Computed values

Ga vacancy near the interface of amorphous SiO2 on amorphous InGaZnO4, 2.6 Å into the a-InGaZnO4 from interface 1 / hybrid DFT (HSE06) (remark: one site in one model; the defect moves or rebonds away from this site; includes a wider rearrangement of the stack; this method missed its lab check) / trap energy E_T − E_V for the +2/-1 transition, with respect to the a-InGaZnO4 valence band: 1.15 eV